Computed values

| compound | symmetry | case | theory | remark | result |
|---|---|---|---|---|---|
| CsRbBi2S4 | C2 | Ge substituting for Bi (site 2 of 2), 12.5% Ge | HSE | - | calculated maximum bandgap in the neighbourhood of the Fermi energy 2.535 eV; calculated occupied-unoccupied gap 0.000 eV |
| Rb1 Sb2 Se4 | P-1, #2 | - | r²SCAN | - | atomic volume 31.6 Å³ per atom |
| ScF3 (scandium fluoride) | R-3c, #167 | neutral Sc vacancy, 32-atom cell, F-rich growth conditions | GGA-PBEsol | - | ΔEf 3.40 eV |
| palmierite-type Ba3Nb2O8 | - | S incorporated on the O sublattice (5-fold site), 12.5% S doping | MS2 | - | calculated maximum bandgap in the neighbourhood of the Fermi energy 4.213 eV; calculated occupied-unoccupied gap 4.213 eV |
| In1 Sc1 Se3 Zn1 | Cmcm, #63 | (110) slab, thickness t = 3.7 Å | HSE | - | surface energy γ 0.48 J/m2 |
| Mg3 S1 Se2 | Cc, #9 | (010) slab, thickness t = 18.6 Å | GGA-PBEsol | - | valence band maximum below the vacuum level 6.23 eV |
| SrSn4 | Cmcm | - | HSE | - | density of states N(E) averaged over approximately EF ± 0.2 eV 0.436 states/eV per atom |
| Ru2CoAg | P3m1 | (11-20) surface, 5.4 Å film | r²SCAN | - | net magnetic moment μ 0.76 Bohr magnetons per atom |
| CaAuInGa | C2/m | (100) surface, 10.4 Å film | HSE | - | workfunction 3.19 eV |
| Al1 Bi1 O3 | Pcca, #54 | (001) slab, thickness t = 9.8 Å | HSE | - | surface energy γ 1.62 J/m2 |
| Mo1 O6 Sn2 | P42/mnm, #136 | - | HISS | - | net magnetic moment μ 0.22 Bohr magnetons per atom |
| Cd1 Se3 Zn2 | I-4m2, #119 | neutral Zn vacancy, 30-atom cell, μi = μi(pure element) | optB86b-vdW | doubtful: it includes the strain energy of another functional's geometry | ΔEf 3.16 eV |
| PtPdCu2 | - | (110) film, about 8 Å thick, with Mg for the outermost Cu | HSE | - | workfunction 4.14 eV |
| ordered Ba0.5Sr0.5Te | P4/mmm, #123 | (110) slab, thickness t = 10.2 Å | LDA | - | valence band maximum below the vacuum level 4.55 eV |
| Cl2 Nb1 Se2 | P-1, #2 | two-dimensional (2D) nanosheet, number of layers: 2 | HSE06+D3 | - | valence band maximum below the vacuum level 5.85 eV |
| Co2 Rh3 Ru1 | P3m1, #156 | (11-20) slab, thickness t = 4.0 Å | GGA-PBEsol | - | density of states N(E) averaged over approximately EF ± 0.2 eV 1.655 states/eV per atom; spin polarisation near the Fermi level -8.88 %; maximum spin magnetic moment on a single atom 1.974 μB |
| Bi2 Cs1 Mg2 Na1 | P4mm, #99 | - | HSE | - | calculated E_gap 0.70 eV |
| YTl2BiS4 | P2/m | neutral S-on-Bi antisite, 32-atom cell | r2SCAN+rVV10 | - | calculated maximum bandgap in the neighbourhood of the Fermi energy 0.676 eV; calculated occupied-unoccupied gap 0.000 eV |
| Ge1 Hf3 O8 | P2/m, #10 | Zr incorporated on the Hf sublattice (site 1 of 2), 1/6 substitution | GGA-PBEsol | - | calculated maximum bandgap in the neighbourhood of the Fermi energy 2.458 eV; calculated occupied-unoccupied gap 2.458 eV |
| Ag2 Bi1 Br6 Na1 | R3, #146 | Ca incorporated on the Na sublattice, 1/4 substitution | HSE | - | substitution energy -0.33 eV |
| Co5 Ga6 Mn1 | Immm, #71 | - | MACE-MPA-0 (machine-learned potential) | - | atomic volume 12.2 Å³ per atom |
| Mg1 Pt2 Ti2 | P4/mbm, #127 | (100) slab, thickness t = 11.3 Å | HSE | - | workfunction 4.09 eV |
| AgZn4 | C2/m | neutral Ag vacancy, 30-atom cell | SG4 | - | density of states N(E) averaged over approximately EF ± 0.4 eV 0.284 states/eV per atom |
| HgZn2S3 | Imm2 | (100) surface, 3.9 Å film | N12-SX | - | valence band maximum below the vacuum level 6.40 eV |
| Mg2CdHgTe4 | P3m1 | Bi substituting for Hg, 1 in 4 | HSE | doubtful: the k-mesh, or the interpolation on it, may be too coarse | calculated maximum bandgap in the neighbourhood of the Fermi energy 0.979 eV; net spin magnetisation per cell 0.000 μB; maximum spin magnetic moment on a single atom 0.000 μB |
| Ag3 Au4 In2 | C2/m, #12 | - | r²SCAN | - | atomic volume 18.2 Å³ per atom |
| Sr2RhCoSi2 | P-4m2 | - | HSE | - | density of states N(E) averaged over approximately EF ± 0.4 eV 0.404 states/eV per atom |
| Zr4IrGa | I422 | - | GGA-PBEsol | without LO-TO splitting | highest Γ-point phonon frequency 248 cm⁻¹ |
| Hg2 U1 | P6/mmm, #191 | (11-20) slab, thickness t = 7.6 Å | LDA | doubtful: it includes the strain energy of another functional's geometry | surface energy γ 1.24 J/m2 |
| Ca1 H1 Sb1 Zn1 | R3m, #160 | Sn incorporated on the Sb sublattice, 1/8 substitution | optB88-vdW | doubtful: it includes the strain energy of another functional's geometry | substitution energy 0.93 eV |
| In2 Mg1 Sc3 | P-3m1, #164 | (10-10) slab, thickness t = 8.6 Å | HSE | doubtful: it includes the strain energy of another functional's geometry | surface energy γ 1.25 J/m2 |
| Ga1 N2 Sn1 Zr4 | P-6m2, #187 | neutral native Zr interstitial, cell size N_atoms = 32 | HSE | - | density of states N(E) averaged over approximately EF ± 0.4 eV 0.381 states/eV per atom |